Simulation summary

the aqueous cleavage of the Si-N bond of SiH-NH at a corner of the cage Si4(NH)6, whose other corners bear H (a cluster model of silicon nitride) by water (helped by H3PO4), 3 further explicit waters, etchant at 1 mol/L, associative path; PBE0-D3(BJ)/SMD//B3LYP-D4 (remark: this method missed its lab check); G_rel of the reactant complex (RC) at 25 °C, with the infinitely separated reactants set to zero: -14.8 kJ/mol; free energy of the adduct intermediate relative to the isolated reactants at 25 °C: -17.0 kJ/mol; Gibbs energy ΔG of the post-reactive complex relative to the reactants at infinite separation (25 °C): -126.3 kJ/mol
the aqueous cleavage of the Si-O bond of SiF3-OSi(OSiH3)3 (a cluster model of SiO2) by OH⁻, 3 further explicit waters, etchant at 1 mol/L, associative path; r²SCAN-D4/SMD//B3LYP-D4 (remark: this method missed its lab check); G_rel of the reactant complex (RC) at 25 °C, with the infinitely separated reactants set to zero: 27.0 kJ/mol; free-energy difference at 25 °C (first intermediate, an adduct, minus separated reactants): -85.4 kJ/mol; G(TS2) − ΣG(isolated reactants) for the Si–O bond-forming step at 25 °C: -54.2 kJ/mol; Gibbs free energy change from the separated reactants to the second intermediate, an adduct, at 25 °C: -62.6 kJ/mol; free energy of TS3 with respect to the isolated reactants at 25 °C for Si–O bond cleavage with 3 hydrogen transfers: -28.8 kJ/mol; Gibbs energy ΔG of the post-reactive complex relative to the reactants at infinite separation (25 °C): -72.4 kJ/mol